Simulation summary

Compound; Symmetry; Theory; Result
C3 In2 N3 Ti8; P-3m1, #164; r2SCAN meta-GGA; "reflectance (λ = 450 nm) 48 %; reflectance (λ = 550 nm) 52 %; reflectance (λ = 633 nm) 57 %; reflectance (λ = 650 nm) 57 %"
Y2RhGe2; P4/mbm; r2SCAN meta-GGA; "Ge 4p orbital occupancy per atom 2.9; germanium 4p band centre (filled states only, Fermi level at zero) -2.91 eV"
Ca2Al2Ge3; C2/m; r2SCAN meta-GGA; "reflectance (λ = 450 nm) 47 %; reflectance (λ = 550 nm) 42 %; reflectance (λ = 633 nm) 40 %; reflectance (λ = 650 nm) 40 %"
Co1 Fe1 O6 Sr2; Cmmm, #65; r2SCAN+U; "ε′(633 nm) 0.82; imaginary permittivity ε″ at 633 nm 9.2"
Nb1 Po4 Rb3; I-43m, #217; r2SCAN+rVV10; "DOS effective mass m_d* of the conduction band 1.4 m₀; N_c at 300 K 4.4e+19 cm^-3; energy difference between the first and second conduction bands 0.00 eV; effective hole mass 0.82 m₀; hole DOS effective mass 1.7 m₀; effective DOS N_v (T = 300 K) 5.5e+19 cm^-3"
Fe1 Hf1 V1; Imma, #74; r2SCAN meta-GGA; "ρ × λ (worst axis) 14.2 ×10⁻¹⁶ Ω m²; transport spin polarisation -9 %"
Al2 Mn1 O24 P6 Sb2; R-3, #148; r2SCAN+U; "⟨q_Bader⟩(Mn) 1.64 e; ⟨q_Bader⟩(Al) 2.63 e; ⟨q_Bader⟩(Sb) 3.29 e; ⟨q_Bader⟩(P) 3.92 e; ⟨q_Bader⟩(O) -1.54 e"
Ag4 Hf1 Te4; I-42m, #121; r2SCAN+rVV10; bulk modulus B_0 43 GPa
O4 S1 Si1 Y2; Pbcm, #57; r2SCAN shifted to the HSE06 gap; "n_∞ 2.05; ion-clamped dielectric constant 4.18; optical constant n at 589 nm 2.10; birefringence Δn at long wavelengths 0.009; Δn at 589 nm 0.012; Abbe no. 25"
B2 Ir2 Mg1; I4/mmm, #139; r2SCAN meta-GGA; electronic DOS at the Fermi energy 0.13 per eV per atom
μ-Nb6Fe7; -; r2SCAN meta-GGA; "G 90.8 GPa; modulus of elasticity in tension 232 GPa; Poisson ratio 0.28; D_calc 8.37 g cm⁻³; bulk modulus 175 GPa; universal anisotropy factor A_U 0.12"
Na3Ce2YS6; C2/m; r2SCAN meta-GGA; "electron effective mass perpendicular to the ab plane 2.0 m₀; m_e*[010] 3.2 m₀; effective mass of electrons along the crystallographic a axis 3.2 m₀"
F6 Sn1 Sr1 V1; P-31c, #163; r2SCAN+U; "rate of change of the band gap with pressure -231 meV/GPa; computed bandgap volume deformation potential α_V 7.04 eV; computed change in the smallest direct energy gap per unit volumetric strain 6.41 eV; logarithmic volume derivative of the magnetic moment 0.00; bulk modulus 30.5 GPa"
Mo5Rh4Pd; P4/mmm; r2SCAN meta-GGA; bulk modulus B_0 279 GPa
Co2 Pt1 Te4; Fd-3m, #227; r2SCAN meta-GGA; "volume-specific absorption cross-section σ_abs/V of a small sphere in H₂O (400–700 nm) 15 μm²/μm³; volume-specific absorption cross-section σ_abs/V of a small sphere in H₂O (700–1350 nm) 6.3 μm²/μm³"
In1 Ir2 Zr1; Pmmm, #47; r2SCAN meta-GGA; bandgap calculated with spin–orbit coupling (SOC) 0.00 eV